When a neutral Ca vacancy in CaScCuS2Te (Cmcm) (36-atom cell, from the pure elements) is calculated with r2SCAN meta-GGA, the formation energy E_f is 4.0 eV. We ran AM05 on a neutral As-site vacancy (V_As) (site 2 of 4) in CoPdAs6 (C2/m) (32-atom supercell, elemental reference states) (remark: doubtful: it includes the strain energy of another functional's geometry) and found that its formation energy E_f is 2.0 eV. When a neutral La-site vacancy (V_La) (next to 6 Al, 2 Au and 3 La) in La3AuAl3 (C2/m) (42-atom supercell, elemental reference states) is calculated with MACE-MPA-0 (machine-learned potential), the formation energy E_f is 2.3 eV. When a neutral Zn-on-Sb antisite defect (Zn_Sb) in SrZnSbF (P4/nmm) (32-atom supercell, elemental reference states) is calculated with rMS-RPBEl (remark: doubtful: it includes the strain energy of another functional's geometry), the formation energy E_f is 1.6 eV. We ran MACE-MPA-0 (machine-learned potential) on a neutral Zn vacancy (5-fold site) in Y2Zn5Si (P21/m) (32-atom cell, from the pure elements) and found that its formation energy E_f is 1.2 eV. We ran MS1 on a neutral Se-site vacancy (V_Se) in CsRbTeSe (P3m1) (36-atom supercell, elemental reference states) (remark: doubtful: it includes the strain energy of another functional's geometry) and found that its formation energy E_f is 0.8 eV. We ran HSE06 hybrid DFT on a neutral Ag-site vacancy (V_Ag) in Sr5Pd2Ag (Fmmm) (32-atom supercell, elemental reference states) (remark: doubtful: it includes the strain energy of another functional's geometry) and found that its formation energy E_f is 0.9 eV. We ran HSE06 hybrid DFT on a neutral S-site vacancy (v_S) (next to 1 Mo and 2 Nb) in a sheet of VMoNbS6 (27-atom supercell, elemental reference states) (remark: doubtful: it includes the strain energy of another functional's geometry) and found that its formation energy E_f is 3.1 eV.